Simulation summary

At the HSE level, MnTi2S6 (space group P-3m1) shows a computed band-gap energy of 0.58 eV.
According to r2SCAN+rVV10, TaSr3P3O (space group Pnma) has a computed band-gap energy of 1.61 eV.
According to r²SCAN, Pd9Pt2Bi (space group P4/mmm) has a computed band-gap energy of 0.00 eV.
According to HSE, manganese(II) hexacyanoruthenate(II) (space group P-31m) has a computed band-gap energy of 4.54 eV.
At the r²SCAN level, Zn2AuCa5 (space group I4/mcm) shows a computed band-gap energy of 0.00 eV.
At the HSE level, Cs6H5I (space group C2/m) shows a computed band-gap energy of 3.91 eV.
At the HSE level, CaEu2B10O19 (space group C2) shows a computed band-gap energy of 2.50 eV.
According to r2SCAN+rVV10, Rb2CsI2Br (space group I4/mmm) has a computed band-gap energy of 4.38 eV.